Computed values

Q: What does DD-r2SCANH with spin-orbit coupling give for Sr24BiSb7(BO3)8 (P-3m1)?
A: The calculated band gap is 3.18 eV.

Q: What does r2SCAN+U give for a neutral O vacancy in VMo3O6 (R3)?
A: The change of the net moment by a vacancy is 0.00 μB.

Q: What does r²SCAN give for the Ba11Sr4YO16(100) surface (I4/mmm)?
A: The surface energy is 0.39 J/m².

Q: What does r²SCAN give for NbFeB (P-62m)?
A: The net magnetic moment is 0.12 μB per atom.

Task: estimate the r2SCAN+rVV10 result for Ti4CoPd (P4/mmm).
Answer: density 6.58 g/cm³, energy above competing phases 10 meV/atom, cohesive energy 5.21 eV/atom and states at Fermi level 0.64 per eV per atom

Q: What does a fit to the RPA's screening (on r2SCAN's bands) give for Ba2In2O5 (Ima2)?
A: The inverse range of the screening is 1.34 Å⁻¹.

Q: What does an estimate of Ce³⁺'s light (r2SCAN+U ΔSCF and a learned potential's force constants) give for GdB2O4(OH) (P2_1/c)?
A: The estimated Stokes shift of Ce³⁺ is 0.20 eV and the estimated width of each of Ce³⁺'s two emission bands at 300 K is 188 meV.

Task: estimate the r²SCAN result for GdTa3O9 (Pnma).
Answer: bulk modulus 185 GPa

Task: estimate the r2SCANh result for La7InAl7HfO24 (Cm).
Answer: formation energy -3.44 eV per atom

Q: What does r2SCAN+rVV10 give for the Ag2ZnSnTeS3(010) surface (Cm)?
A: The surface energy is 0.55 J/m².

Task: estimate the r²SCAN result for LuTaRu2 (Fm-3m).
Answer: volume 16.7 Å³ per atom

Task: estimate the r²SCAN result for Ce2Co3Ru (R-3m).
Answer: net magnetic moment 0.00 μB per atom